Calculated properties

| compound | case | method | remark | result |
|---|---|---|---|---|
| H interstitial in an amorphous In-Zn mixed oxide (In:Zn = 1:2 by moles of metal) | S1 (156-atom structural model) | HISS | a learned potential made the glass; not checked against measurements | (+1/-1) transition level below the conduction band minimum (most stable site for each charge state, hydride only for charge -1) -0.67 eV; E_C − ε(+1/-1) with each charge state at its lowest-energy site -0.59 eV |
| N on O's site in amorphous In-Zn oxide (In:Zn = 5:1) | charge 0, with N bonded to Zn at 1.95 Å, Zn at 1.98 Å, In at 2.17 Å, In at 2.28 Å | r2SCAN | a learned potential made the glass | Bader charge q_Bader of that N -1.23 e |